With DFT (PBEsol), we obtain for a single Ag adatom on Rh(111) under 3% of biaxial tension a distance to the closest Rh atom at the transition state for the easiest surface hop of 2.61 Å, a perpendicular height at the transition state for the most favourable hop, referenced to the clean surface's highest atom of 2.15 Å, a Bader charge at the saddle point of the lowest-barrier hop of 0.10 e and an adatom spin moment magnitude (Hirshfeld) at the lowest-barrier hopping saddle point of 0.00 μ_B.